DFT results

At the DFT-r2SCAN level, a suspended (10-10)-oriented film, 1.17 nm in thickness, of Ru (ruthenium metal) (space group P6$_3$/mmc, No. 194) (10 atomic layers, both faces Ru-terminated and cut 0.78 Å above the next layer, with 8.7 H atoms/nm² adsorbed in an ordered layer on the top face) (remark: magnetic here, unlike the bulk, perhaps spuriously; functionals differ widely on its moments) shows a largest atomic magnetic moment of 0.46 μB, a lowest atomic magnetic moment (negative if opposed to the largest) of -0.23 μB and a net sum of the atomic magnetic moments (per 11-atom cell) of 0.09 μB.
At the r2SCAN-D4/SMD//B3LYP-D4 level, the H$_3$O⁺-promoted hydrolysis of the Si–N bond of the Si3N4 model cluster Si(OH)$_3$-NHSi(NH$_2$)$_3$ in water (3 further explicit waters, etchant at 1 mol/L, associative path) (remark: this method missed its lab check) shows a Gibbs energy of the product complex relative to the separated reactants (25 °C) of -58.9 kJ/mol.